Simulation summary

m-HfO2 (111) slab in vacuum (P21/c, 10 cation layers), bare surfaces; r²SCAN+rVV10 (remark: this method missed its lab check); Δd_1,2/d_bulk (cation layers counted from the surface, average of both surfaces) -0.2 %; Δd_2,3/d_bulk (cation layers counted from the surface, average of both surfaces) 0.1 %; Δd_3,4/d_bulk (cation layers counted from the surface, average of both surfaces) 0.1 %; Δd_4,5/d_bulk (cation layers counted from the surface, average of both surfaces) 0.0 %; Δd_5,6/d_bulk (cation layers counted from the surface, average of both surfaces) 0.0 %
a free-standing (001) film of 4 cation layers cut from polar orthorhombic (Pca21) Hf0.5Zr0.5O2, polar axis c, Hf and Zr in alternate planes, with 1 × (OH⁻ added on the positive face and H⁺ added on the negative face) per 26 Å² cell; r²SCAN+rVV10 (remark: not checked against measurements); relaxation of the metal-layer spacing d_1,2 compared with the bulk crystal (first layer on the positive side of the polarization) -4.1 %; relaxation of the metal-layer spacing d_2,3 compared with the bulk crystal (first layer on the positive side of the polarization) 0.1 %; relaxation of the metal-layer spacing d_3,4 compared with the bulk crystal (first layer on the positive side of the polarization) -1.7 %
a free-standing (001) film of 6 cation layers cut from tetragonal (P42/nmc) ZrO2, indexed on a 3.6 × 3.6 × 5.2 Å cell, with 2 H2O taken up on each face per 26 Å² cell; r²SCAN+rVV10 (remark: not checked against measurements; the film left that phase as it relaxed, and what it became depends on the search); Δd_1,2/d_bulk (cation layers counted from the surface, average of both surfaces) 3.6 %; Δd_2,3/d_bulk (cation layers counted from the surface, average of both surfaces) 3.0 %; Δd_3,4/d_bulk (cation layers counted from the surface, average of both surfaces) 3.1 %